Calculations on an In atom (bonded to 5 O; 3.81 Å from the defect) at an O vacancy holding one H (charge +1; as H on metal; the missing O was bonded to 3 Ga and 1 Zn; nearest metals Ga at 2.1 Å, Zn at 2.2 Å, Ga at 2.4 Å, Ga at 2.5 Å and Ga at 3.1 Å) in InGaZnO₄ (amorphous, low density, 5.53 g/cm³) with r2SCAN meta-GGA (remark: not checked against measurements; a learned potential made the glass; the structure isn't a minimum in HSE06; without the cell's charged background, about 0.2 eV higher per unit of positive charge; with the core hole its sign may differ) yield an initial-state In 1s binding energy relative to the average for indium in the defect-free film of -0.04 eV and an In 1s binding energy shift without final-state effects, relative to the same atom in the absence of the defect of 0.02 eV.